4H-SiC, point defect Ru_C, 4H polytype, quasi-cubic (k) C site, neutral, averaged over directions by HSE06 (partly with r²SCAN force constants) + T-matrix and Boltzmann transport (remark: the same calculation in r2SCAN missed its lab check; from a small supercell, whose images affect the defect strongly; rough, as it relaxed to another structure than r2SCAN's; that move may be an artifact of one k-point) => kL (300 K, defect conc. 1e17 cm⁻³) 466 W/m-K, lattice thermal conductivity at 300 K for a defect concentration of 1 × 10¹⁸ cm⁻³ 427 W/m-K, lattice thermal conductivity at 300 K for a defect concentration of 1 × 10¹⁹ cm⁻³ 306 W/m-K, lattice heat conductivity for 1 × 10²⁰ defects per cubic centimetre at 300 K 141 W/m-K